First-principles data

[mBEEF] D022 VAl3, lithium at the vanadium position, 1 of 9 replaced: density of states within about 0.4 eV of the Fermi level = 0.247 states/eV per atom
[r²SCAN] La8As3P3N (R-3m), neutral arsenic-on-phosphorus antisite defect, 30-atom supercell: density of states within about 0.4 eV of the Fermi level = 0.547 states/eV per atom
[HSE] Y6CSe5 (C2/m), neutral carbon self-interstitial, 36-atom supercell: density of states within about 0.4 eV of the Fermi level = 0.321 states/eV per atom
[r²SCAN] Hf4AlP (P4/mcc), Y substituting for Hf, 1 in 16: density of states within about 0.4 eV of the Fermi level = 0.628 states/eV per atom
[HSE03] In3Te4 (R-3m): density of states within about 0.4 eV of the Fermi level = 0.204 states/eV per atom
[r²SCAN] AuAgCuIn (P3m1), neutral copper-on-silver antisite defect, 36-atom supercell: density of states within about 0.4 eV of the Fermi level = 0.270 states/eV per atom
[BLYP] SrCa2LaIr (P4/mmm), Sc substituting for Sr, 16.7% Sc: density of states within about 0.4 eV of the Fermi level = 0.802 states/eV per atom
[LDA] D019 Ni3Sn, iron at the tin position, 1 of 6 replaced: density of states within about 0.4 eV of the Fermi level = 0.951 states/eV per atom, spin polarisation near the Fermi level = -11.85 %, net spin moment of the cell = 4.51 μB, largest spin moment on one atom = 2.894 μB
[r2SCAN-L] Ti2Co3Al3 (P4mm), neutral missing aluminum atom (12-fold site), 32-atom supercell: density of states within about 0.4 eV of the Fermi level = 0.690 states/eV per atom
[vdW-DF-cx] Mg2PdBi (P4/mmm), silver at the magnesium position, 1 of 16 replaced: density of states within about 0.4 eV of the Fermi level = 0.339 states/eV per atom
[HSE] tetragonal YC2 (I4/mmm), boron at the carbon position, 1 of 16 replaced: density of states within about 0.4 eV of the Fermi level = 0.220 states/eV per atom
[mBEEF] Fe4RhPt (F-43m), neutral missing rhodium atom, 24-atom supercell: density of states within about 0.4 eV of the Fermi level = 0.618 states/eV per atom, spin polarisation near the Fermi level = -43.04 %, net spin moment of the cell = 48.16 μB, largest spin moment on one atom = 2.828 μB
[GGA-PBEsol] Si6CGe5 (Pm), hydrogen at the germanium position (site 2 of 5), 1 of 20 replaced (remark: doubtful: this method may have relaxed the cell to another structure than the given one): density of states within about 0.4 eV of the Fermi level = 0.172 states/eV per atom
[r²SCAN] Chevrel-phase UMo6S8, chlorine at the sulfur position (3-fold site), doped with 6.25% chlorine: density of states within about 0.4 eV of the Fermi level = 0.360 states/eV per atom, spin polarisation near the Fermi level = 64.04 %, net spin moment of the cell = 5.006 μB, largest spin moment on one atom = 2.570 μB
[r²SCAN] Ti3Ni4 (R-3), lutetium at the titanium position, 1 of 12 replaced: density of states within about 0.4 eV of the Fermi level = 0.750 states/eV per atom
[HSE] Pt6TeSe5 (R32): density of states within about 0.4 eV of the Fermi level = 0.435 states/eV per atom
[GGA-PBEsol] Sr5Pb3F (Fmmm), neutral fluorine self-interstitial, 36-atom supercell: density of states within about 0.4 eV of the Fermi level = 0.602 states/eV per atom
[mBEEF] Mg2Pd3Sn2 (R3m): density of states within about 0.4 eV of the Fermi level = 0.366 states/eV per atom
[r²SCAN] WCrFe (Imma), niobium at the tungsten position, 1 of 12 replaced: density of states within about 0.4 eV of the Fermi level = 1.098 states/eV per atom
[SOGGA] Fe2CoAl (F-43m), Ge substituting for Al, 1 in 8: density of states within about 0.4 eV of the Fermi level = 0.807 states/eV per atom, net spin moment of the cell = 38.52 μB, largest spin moment on one atom = 2.508 μB
[HSE] Ta4V9 (R-3m), chromium at the vanadium position (6-fold site), 1 of 36 replaced: density of states within about 0.4 eV of the Fermi level = 0.728 states/eV per atom
[SOGGA] CaCu2O3 (Pmmn) (remark: doubtful: the average over energy may be far from the value at the Fermi level itself, and can even change the other way): density of states within about 0.4 eV of the Fermi level = 0.282 states/eV per atom
[r²SCAN] Ti4VAl2C3 (R3m), silicon at the carbon position (site 2 of 3), 1 of 12 replaced: density of states within about 0.4 eV of the Fermi level = 0.415 states/eV per atom
[r²SCAN] La7Zr (Fm-3m), Ca substituting for La (next to 12 La), 1 in 28: density of states within about 0.4 eV of the Fermi level = 1.464 states/eV per atom
[r²SCAN] Zr2Ta3C5 (I4/mmm), neutral missing carbon atom (next to 6 Ta), 50-atom supercell: density of states within about 0.4 eV of the Fermi level = 0.258 states/eV per atom
[r2SCAN+SOC] Pd2AgZn (P4/mmm), gallium at the zinc position, doped with 12.5% gallium: density of states within about 0.4 eV of the Fermi level = 0.242 states/eV per atom
[LDA] In4Se3S2 (C2/m): density of states within about 0.4 eV of the Fermi level = 0.245 states/eV per atom
[OFR2] Cu8GaSi2 (Immm): density of states within about 0.4 eV of the Fermi level = 0.269 states/eV per atom
[r²SCAN] δ-TiN: density of states within about 0.4 eV of the Fermi level = 0.412 states/eV per atom
[GGA-PBEsol] Cr3Si-type Mo3Si, tungsten at the silicon position, 1 of 8 replaced: density of states within about 0.4 eV of the Fermi level = 0.585 states/eV per atom
[HSE] Hf4Ti2CN5 (P3m1), neutral missing carbon atom, 48-atom supercell: density of states within about 0.4 eV of the Fermi level = 0.268 states/eV per atom
[GGA-PBEsol] Rh3Ge2 (P-3m1), tin at the germanium position, 1 of 12 replaced (remark: doubtful): density of states within about 0.4 eV of the Fermi level = 0.318 states/eV per atom